Calculated properties

When Zn in place of one N atom 2.4 Å below the N-terminated ε-TaN(10-11) surface is calculated with rev-vdW-DF2, the vertical position of Zn above the clean surface's outermost atoms is -2.07 Å, the Zn displacement from the ideal lattice site is 0.37 Å, the minimum Zn–N interatomic distance is 2.30 Å, the minimum Zn–Ta interatomic distance is 2.34 Å, the Bader net atomic charge Q(Zn) is -0.59 e and the max. host atom displacement is 0.55 Å.

When a single C atom on free-standing monolayer 1H-WS2 with two S vacancies, one per face, as close together as possible is calculated with RPBE-D3(0) on r²SCAN+rVV10 geometries (remark: barely checked against measurements), the binding energy E_b at the lowest-energy site (with respect to the isolated atom, positive for binding) is 7.72 eV and the ΔE_trap at the deepest site (relative to a pristine-sheet adatom, negative if trapped) is -5.82 eV.

When a C atom (bonded to H and 2 C, and to Rh of the surface; one of 5 alike) of intact adsorbed aniline on adsorbate-free Rh(111) (coverage 1.01 per nm²) is calculated with PBEsol ΔSCF on r²SCAN+rVV10 geometries (remark: not checked against measurements), the core-level C 1s binding-energy shift (relative to C bonded to H and 2 C in gaseous aniline, a mean over 5 such atoms, after adding the adsorbate-free surface's work function) is -0.29 eV.

We ran PBEsol on a 3-atom Pt cluster on bare RuO2(110) (lowest heaped or upright form) (remark: the slab's magnetism may be an artefact) and found that its minimum Pt–Pt distance within the cluster is 2.41 Å, its shortest distance to a surface O atom is 1.97 Å, its cluster net charge from Bader analysis is 0.51 e, its m_s of the cluster (Hirshfeld, net) is 0.0 Bohr magnetons and its cluster adhesion energy referenced to the unrelaxed gas-phase cluster in its supported shape (positive means bound) is 5.46 eV.

When an isolated Al adatom on fully H-terminated diamond(111), one H per top C atom is calculated with rev-vdW-DF2 (remark: the same calculation in r2SCAN+rVV10 missed its lab check on metal adatoms), the adsorption energy relative to the free atom (negative = bound) is -0.280 eV.

We ran r²SCAN+rVV10//rev-vdW-DF2 on the elementary step N2O* → N2* + O* on C6H6-covered Mo(110) with 1.7 preadsorbed C6H6 per nm² (1.75 nm² cell) (remark: not checked against measurements; an adsorbed state may be short-lived; it may split as it lands) and found that its reaction energy relative to isolated adsorbed species, without coadsorbate interactions is -3.45 eV.

We ran r2SCAN on the Al–vacancy complex (Al_Hf–Vac_O) in baddeleyite-type HfO2 (on the O site with 3 Hf neighbours at a mean 2.08 Å, net spin 1 μB at charge +2 and 0 μB at charge +1, in a metastable form at charge +1) (remark: one charge would lose its carrier to a band; such energies were too low in their lab check) and found that its vertical photoluminescence energy for electron capture at charge +2 is 3.24 eV.

We ran rev-vdW-DF2 on the band of the symmetric N-C stretch of CH3 bonded to N (3 modes per cell) at the reacting site before the step O-Mo(NMe2)3* → O-MoH(NMe2)2* + MeN=CH2 (earlier: Mo(NMe2)4 binds at O-H and loses NMe2 as HNMe2) on alpha-cristobalite SiO2 (101) surface carrying 4.9 × 10¹⁴ single silanols/cm² (1.6 nm² cell) and found that its average length of the bonds undergoing the stretching vibration is 1.467 Å.

We ran r²SCAN on HSE06 geometries on the Al–Mg complex (Al_Ga–Mg_Ga) in beta-Ga2O3 (charge 0, spin 1/2, on the Ga site with 6 O at a mean 2.00 Å and the Ga site with 6 O at a mean 2.00 Å, about C1 symmetry, nucleus: Ga with 4 O at 1.81 to 1.93 Å, 1.93 Å from the atom with the most spin) and found that its ⁶⁹Ga quadrupole coupling constant is 30.3 MHz and its spin density integrated over the atom's Voronoi cell is -0.006 electrons.

When the oxidation of the Si–Ge bond in the SiGe cluster model SiH2(GeH3)-GeH3 by H2O2 in aqueous solution (2 further explicit waters, etchant at 1 mol/L, multistep oxidation) is calculated with ωB97M-V/SMD//B3LYP-D4 (remark: this method missed its lab check), the electronic energy change on forming the reactant complex from the isolated reactants is -22.2 kJ/mol, the electronic energy of TS1 (Si–O bond formation and 2 H transfers) relative to the separated reactants is 70.1 kJ/mol, the electronic energy of the intermediate (IM, adduct) relative to the separated-reactant asymptote is 72.2 kJ/mol, the E_el(TS2) − E_el(separated reactants) for Ge-O bond formation, Si-Ge and O-O bond cleavage and H transfer is 92.3 kJ/mol and the electronic energy of the product complex relative to the isolated reactants is -452.1 kJ/mol.

When one adsorbed Al atom at a B-type step (triangular microfacet) of Al(111) with an alternating Al–Zn step edge is calculated with RPBE (remark: the same calculation in r2SCAN+rVV10 missed its lab check on metal adatoms; the adatom is metastable, as it's lower once it enters or rearranges the surface; the added element's arrangement is assumed), the adsorption energy at the step foot, relative to the free atom (negative = bound) is -2.837 eV.

We ran harmonic transition-state theory on RPBE//rev-vdW-DF2 on formation of cyclo[C(CH2CH3)CH2CH2CH2CH2]* and H* from cyclo[CH(CH2CH3)CH2CH2CH2CH2]* on the RuAl(110) facet with Al/Ru termination and found that its lg(k_rev/s⁻¹) at 300 °C, site-normalised, unit coverages is 6.3 and its log10 of the probability of reaction per surface impingement from the gas at 300 °C is -16.8.

When interstitial O near the interfaces of the Hf0.5Zr0.5O2/SiO2/Si(001) structure (0.7 Å into the amorphous SiO2 from interface 2, the first interface of SiO2 with Hf0.5Zr0.5O2, bonded to 1 Hf + 2 Zr at charge 0, bonded to 1 Hf + 2 Si at charge -2) is calculated with r2SCAN (remark: one site in one model; one charge is only metastable; the defect moves or rebonds away from this site; its depth differs with its charge; the same calculation in HSE06 missed its lab check), the (0/-1) charge transition level above the Si VBM is -0.14 eV and the (0/-2) charge transition level above the Si VBM is -1.59 eV.

When a Ga atom (neighbours O at 1.86, 1.87, 2.00 and 2.03 Å; H at 1.65 Å; nearest metal In at 3.05 Å; 1.65 Å from the defect) at an O vacancy holding one H (charge +1; as H on metal; the missing O was bonded to 1 In and 2 Ga; nearest metals Ga at 1.9 Å, In at 2.2 Å, Ga at 2.4 Å, Ga at 2.9 Å and Ga at 3.5 Å) in amorphous In-Ga oxide (In:Ga = 1:1) is calculated with LAK ΔSCF on r²SCAN geometries (remark: not checked against measurements; a learned potential made the glass; without the cell's charged background, about 0.2 eV higher per unit of positive charge), the ΔE_B(Ga 2p) with respect to the pristine-film Ga average is 0.18 eV.

When Nb3B4 (#71) (averaged over orientations, single crystal with fully diffuse surfaces) is calculated with PBEsol + a Boltzmann size-effect model (remark: not checked against measurements; its bulk resistivity comes from a calculation that missed its lab check), the resistivity of a 5 nm wide square wire at 295 K is 29.3 μΩ·cm, the resistivity of a 10 nm wide square wire at 295 K is 19.0 μΩ·cm, the resistivity of a 20 nm wide square wire at 295 K is 13.8 μΩ·cm and the resistivity of a 50 nm wide square wire at 295 K is 10.8 μΩ·cm.

When an O atom (bonded to 2 Si at 1.60 to 1.71 Å with an angle of 128°; 2.2 Å from the defect's centre; 4.1 Å into the amorphous SiO2 from the interface at the Si face (0001) of 4H-SiC) at interstitial H (charge -1; 2.1 Å into the amorphous SiO2 from the interface at the Si face (0001) of 4H-SiC) in a stack of 4H-SiC with a nitrided SiO2 dielectric on its polar faces is calculated with HSE06 ΔSCF (remark: atoms' shifts narrowly missed their lab check; one small model of the interface), the O 1s chemical shift relative to the same atom in the absence of the defect is -2.00 eV.

When a substitutional As impurity at the La site in cubic La2O3 (#206) (on the 8a site with 6 O neighbours at a mean 2.45 Å) is calculated with DD-RSH-CAM (remark: a further charge may be stable), the most positive stable charge state is 2 e and the minimum stable charge state is 0.00 e.

We ran r²SCAN ΔSCF on r²SCAN+rVV10 geometries on an O atom (in NO2; bonded to N, and to Cu of the surface; one of 2 alike) of reacted HNO3 (split into NO2 (on Cu) and OH (on Cu)) on bare Cu(111) (coverage 1.14 per nm²) (remark: other products may be lower) and found that its BE(O 1s) relative to the Fermi edge with single-line experimental calibration is 531.57 eV.

When the Cd–vacancy complex (Cd_Ga–Vac_N) in wurtzite GaN (#186) (charge +1, spin 1/2, about Cs symmetry, nucleus: Ga with 4 N at 1.93 to 1.98 Å, 5.45 Å from the atom with the most spin, mean of 2 alike) is calculated with PBEsol on HSE06 geometries (remark: this charge is never the stable one; rough, as it's sensitive to the k-mesh; the isotropic part lacks core polarization), the Fermi contact term for ⁶⁹Ga is 24.2 MHz and the axial hyperfine coupling constant b of ⁶⁹Ga (with A∥ = a + 2b) is 1.89 MHz.

We ran transition-state theory on RPBE//r²SCAN+rVV10 on the etch step (*Si)(*SiH)2Si• + CF3I(g) → (*Si)(*SiH)2SiI + CF3(g) (the dangling bond taking I from CF3I) on (110)-oriented silicon in which every top surface atom carries one H atom (1.25 nm² cell) (remark: r2SCAN+rVV10 missed its lab check on barriers; a barrierless path may exist; semilocal DFT tends to lower or remove radicals' barriers; the saddle may be that of another motion) and found that its common logarithm of the rate in s⁻¹ per empty site for crossing the barrier from the gas at 1 Torr and 25 °C is -1.8, its common logarithm of the rate in s⁻¹ per empty site for crossing the barrier from the gas at 1 Torr and 250 °C is -0.5 and its common logarithm of the rate in s⁻¹ per empty site for crossing the barrier from the gas at 1 Torr and 600 °C is 0.3.

We ran r²SCAN+rVV10//rev-vdW-DF2 on the reaction Si3H8* → SiH3SiHSiH3* + H* on Co/Si-terminated CoSi(100) precovered with 3.2 Me-amd per nm² (1.56 nm² cell, Me-amd: N,N'-dimethylacetamidinate) (remark: the same calculation in rev-vdW-DF2 missed its lab check on clean surfaces' barriers; the layer rearranges into a lower form than its reference; the layer has a lower arrangement that the search missed; the barrier may be far too high, as the path may not begin at the reactant's lowest pose; the slab's lower magnetic state isn't used) and found that its E_a of the reverse step, with the products adsorbed apart as the reference is 0.39 eV.

We ran rev-vdW-DF2 on solid Ru(C9H5F3N3)2(CO)2 (C9H5F3N3 has SMILES FC(F)(F)c1cc(-c2ccccn2)[n-]n1) (molecular crystal, space group Pbca, 8 formula units per primitive cell) (remark: this method missed its lab check on differences between like compounds; this functional's sublimation energies depend on the pseudopotentials) and found that its ΔE_sub (static, no vibrations) is 170.4 kJ/mol, its estimated sublimation enthalpy ΔH_sub at 298 K (static ΔE_sub − 2RT) is 165.4 kJ/mol, its negative of the intermolecular lattice energy is 179.4 kJ/mol and its single-molecule energy change on optimisation in vacuo from the solid-state geometry is -9.0 kJ/mol.

We ran HSE06 (partly with r²SCAN force constants) + T-matrix and Boltzmann transport on Cu on C's site in 3C-SiC (F-43m) (neutral, 3 unpaired electrons, 1e20 defects/cm³) (remark: the same calculation in r2SCAN missed its lab check; leaves out scattering by the defect's spin or reorientation; may not be converged in the phonon mesh; from a small supercell, whose images affect the defect strongly) and found that its LTC at 300 K with a 20 nm boundary MFP is 29.5 W/mK, its LTC at 300 K with a 100 nm boundary MFP is 63.4 W/mK and its LTC at 300 K with a 1000 nm boundary MFP is 103 W/mK.

When the Ca–H complex (Ca_Al–H_i) in corundum (Al2O3) (charge -1, spin 1/2, about C1 symmetry, nucleus: O with 4 Al at 1.86 to 2.01 Å and 1 H at 2.01 Å, 2.01 Å from the atom with the most spin) is calculated with HSE06 (remark: this charge is never the stable one), the ¹⁷O A_iso is -42.8 MHz, the A_dip(¹⁷O) (A∥ = A_iso + 2A_dip) is -9.96 MHz, the ¹⁷O quadrupole coupling constant is 2.12 MHz, the quadrupolar asymmetry parameter η_Q is 0.48, the spin density integrated over the atom's Voronoi cell is 0.054 electrons and the local s-channel spin population (PAW-sphere projection) is 0.005 electrons.

We ran r2SCAN on a vacancy of In next to interstitial H in CuAu-I ordered InGaAs2 (P-4m2) (In and Ga in alternate (001) planes (the real alloy is mostly random), charge -1, Cs symmetry, atom: the defect's H, with 1 As as neighbours) (remark: a nearby empty level may soften the modes too much) and found that its Einstein wavenumber ν̃_E in the stiffest direction with the remaining atoms held fixed is 2154 cm-1, its second-highest vibrational wavenumber from the single-atom partial Hessian (all other atoms frozen) is 575 cm-1 and its single-atom vibrational frequency in the softest direction with all other atoms frozen is 500 cm-1.

We ran r2SCAN on the F–vacancy complex (F_O–Vac_O) in wurtzite BeO (#186) (in its lowest form at each charge) (remark: its two charges lie on unlike sites or axes; not checked against measurements) and found that its (+/0) defect level above the top of the valence band is 6.28 eV, its pressure coefficient of the energy separation from the VBM up to the (+1/0) level is 10 meV/GPa and its rate of change with pressure of E_C − E_T for the (+1/0) level is 40 meV/GPa.

When an adsorbed ruthenium cluster of 2 atoms on clean monoclinic WO3(001) (unreacted with the surface) is calculated with rev-vdW-DF2 (remark: the same calculation in r2SCAN+rVV10 missed its lab check; an atom lies within the surface; may include a change of the surface itself), the ΔE(upright or heaped − flat-lying) is 0.98 eV.

When a surface F atom (bonded to Al, and to Al of the adsorbate; 0.1 Å below the adsorbate-free surface's top heavy atom; one of 2 alike) beside intact adsorbed AlCl3 on AlN(0001) with 0.75 F per top-layer Al atom (coverage 1.00 per nm²) is calculated with HSE06 ΔSCF on r²SCAN+rVV10 geometries (remark: its lab check passed, but had no case like this; the slab has an unscreened polarization field; partly dissociated, with a bond stretched by over 18%; the slab's own field lowers the top's lines by roughly 0.55 eV against the substrate's; at best metastable, as a reacted form is lower; a bond of the surface opens), the E_B(F 1s) (adsorbate-free surface E_vac = 0, calibrated to one experimental line) is 693.48 eV.

We ran LAK ΔSCF on r²SCAN geometries on a Ga atom (with a share of the trapped electrons; neighbours O at 1.84, 1.91 and 1.94 Å; nearest metal Ga at 2.40 Å; 3.2 Å from the defect) at interstitial H (charge -1; as a hydroxyl; nearest metals Ga at 2.5 Å, Ga at 2.8 Å, Ga at 2.8 Å, Ga at 2.8 Å and Zn at 3.2 Å) in amorphous gallium zinc oxide with an atomic Ga:Zn ratio of 5:1 (remark: not checked against measurements; a learned potential made the glass; metals trap two of the electrons; without the cell's charged background, about 0.2 eV higher per unit of positive charge) and found that its ΔE_B(Ga 2p) with respect to the pristine-film Ga average is -0.48 eV.

We ran HSE06 on normal Al-O bond near the interface of a-Al2O3 on a-SiO2 (0.6 Å into the amorphous Al2O3 from interface 1, total charge 0, reaction: among the atoms of Al-O + HF, a step that breaks Al-O, Al-O, Al-F and O-H and forms Al-F, Al-F, O-H and O-H) (remark: one path at one site in one model; not checked against measurements) and found that its initial-state energy, E_IS, with the lone neutral site and HF in the gas phase as the energy zero is -0.98 eV and its final-state energy, E_FS, with the bare neutral site and HF in the gas phase as the energy zero is -0.68 eV.

When the gas-phase ion-pair formation e⁻ + Hf(iPr)(NMe2)3 → Hf(NMe2)3⁺ + iPr⁻ + e⁻ is calculated with PBE0-D3(BJ)//ωB97X-D3(BJ) (remark: not checked against measurements), the thermodynamic threshold (T = 0 K) is 8.54 eV.

We ran r2SCAN on N at an interstitial site in NbC (#225) (under 1 bar each of NH3 and H2, if no compound forms) (remark: not checked against measurements; the defect's cell may have distorted, which slightly raises its energy) and found that its base-10 logarithm of the solid solubility of nitrogen at 100 °C in atoms per matrix atom is -56.3, its base-10 logarithm of the solid solubility of nitrogen at 400 °C in atoms per matrix atom is -30.1 and its base-10 logarithm of the solid solubility of nitrogen at 800 °C in atoms per matrix atom is -17.7.